First-principles data

At the r2SCAN0 level, Y2GeI2 (space group R-3m) shows a theoretical smallest direct gap of 1.851 eV.